alpha-Al2O3 [R-3c], vacancy of O next to a vacancy of O, charge -1, spin 1/2, about Ci symmetry, nucleus: Al with 5 O at 1.88 to 2.01 Å, 2.82 Å from the atom with the most spin, mean of 2 alike / DFT-HSE06 / aluminum-27 nuclear quadrupole coupling eQV_zz/h -6.14 MHz / EFG asymmetry parameter η 0.41 / spin density integrated over the atom's Voronoi cell 0.157 electrons / s-projected spin magnetization within the atom's PAW sphere 0.047 electrons / p-orbital spin population in the atom's PAW sphere 0.034 electrons / atomic d spin population ρ_d (PAW sphere) 0.005 electrons
2H-AlN, substitutional As impurity at the Al site (As_Al), charge -3, spin 1/2, about C1 symmetry, nucleus: Al with 4 N at 1.87 to 1.95 Å and 1 As at 2.52 Å, 2.52 Å from the atom with the most spin / DD-PBE0 on HSE06 geometries (remark: this charge is never the stable one) / aluminum-27 nuclear quadrupole coupling eQV_zz/h -4.61 MHz / spin density integrated over the atom's Voronoi cell 0.088 electrons